First-principles data

Task: estimate the DFT-r2SCAN result for a (1 1 0)-oriented tetragonal Al3Cu2Ni surface (P4/mmm, tetragonal) (10.4 Å thick layer).
Answer: mean distance to the nearest neighbour 2.490 Å, distance between the film's outermost nuclei 8.458 Å and shortest distance between two atoms 2.381 Å

Q: What does DFT-r2SCAN give for Si_Co^0 in tetragonal CoRuY2Si2 (P-4m2, tetragonal) (24-atom cell, chemical potentials of the pure elements)?
A: The defect formation energy is 1.27 eV.

Task: estimate the DFT-PBEsol result for In4GaAs5 (I-4).
Answer: shear modulus (Hill average) 28.80 GPa, Young's modulus (Hill average) 74.15 GPa, elastic constant C11 90.19 GPa, elastic constant C12 38.53 GPa, elastic constant C13 45.35 GPa and elastic constant C33 83.66 GPa

Q: What does r2SCAN+rVV10 give for Fe_Ni (site 1 of 4) in monoclinic Ni4PdCo (Cm, monoclinic) (1 in every 24 substituted)?
A: The density of states within about 0.4 eV of the Fermi level is 0.994 states/eV per atom, the spin polarisation near the Fermi level is -71.53 %, the net spin moment of the cell is 33.21 μB and the largest spin moment on one atom is 3.199 μB.

Task: estimate the rVV10 result for an ultrathin sheet of monoclinic TlCaBr3 (P21/m, monoclinic) (1L).
Answer: electron affinity 2.86 eV

Task: estimate the DFT (LDA) result for monoclinic GeC7 (Cm, monoclinic).
Answer: volume 7.1 Å³ per atom

Q: What does r2SCAN+D3(BJ) give for monoclinic GaInAl4Se6 (Cm, monoclinic)?
A: The energy of formation is -0.77 eV per atom.

Task: estimate the SOGGA result for a (1 0 0)-oriented orthorhombic PtY3 surface (Pnma, orthorhombic) (3.5 Å thick layer) (remark: doubtful: it includes the strain energy of another functional's geometry).
Answer: surface energy 1.36 J/m²

Task: estimate the HSE03 result for a (1 0 0)-oriented orthorhombic NiCo surface (Pnma, orthorhombic) (8.5 Å thick layer) (remark: doubtful: it includes the strain energy of another functional's geometry).
Answer: surface energy 1.63 J/m²

Q: What does DFT-PBEsol give for the (001) surface of NaMoF6 (Fm-3m) (12.5 Å film)?
A: The density of states within about 0.2 eV of the Fermi level is 0.932 states/eV per atom, the spin polarisation near the Fermi level is 99.95 % and the largest spin moment on one atom is 0.893 μB.

Task: estimate the PET-OMat-S (machine-learned potential) result for a (1 0 0)-oriented orthorhombic HgCd2Te3 surface (Pmn21, orthorhombic) (9.2 Å thick layer).
Answer: surface energy 0.15 J/m²

Q: What does DFT-r2SCAN give for a (1 0 0)-oriented tetragonal RhScLaSi2 surface (I-4m2, tetragonal) (8.3 Å thick layer)?
A: The mean distance to the nearest neighbour is 2.601 Å, the distance between the film's outermost nuclei is 6.418 Å and the shortest distance between two atoms is 2.397 Å.

Task: estimate the PET-OMAD-S (machine-learned potential) result for tetragonal Ag4PdCa5 (P4/mmm, tetragonal).
Answer: lowest optical phonon at the zone centre (negative if imaginary) 39.19 cm⁻¹

Task: estimate the r2SCAN+SOC result for Ge_As (site 2 of 2) in hexagonal Mo3Cs2As3 (P-6m2, hexagonal) (1 in every 12 substituted) (remark: doubtful: it includes the strain energy of another functional's geometry).
Answer: substitution energy 1.23 eV

Q: What does DFT-r2SCAN give for V_La^0 in rhombohedral Ag4LaMg2Ca (R-3m, rhombohedral) (32-atom cell, chemical potentials of the pure elements)?
A: The defect formation energy is 1.47 eV.

Q: What does DFT-r2SCAN give for the (11-20) surface of CoNiSn4 (R-3m) (6.5 Å film) (remark: doubtful)?
A: The density of states within about 0.2 eV of the Fermi level is 0.692 states/eV per atom.